Computed values

Crystal  Case  Theory  Remark  Isotropic ²⁹Si hyperfine coupling a [MHz]  Axial ²⁹Si hyperfine coupling b (A∥ = a + 2b) [MHz]
3C-SiC  Fe substitutional on Si, 3C polytype, charge +2, spin 1, about Td symmetry, nucleus: Si with 4 C at 1.88 to 1.89 Å, 5.34 Å from the atom with the most spin, mean of 12 alike  DD-PBE0 on HSE06 geometries  may be spin-contaminated; the isotropic part lacks core polarization  -0.89  -0.12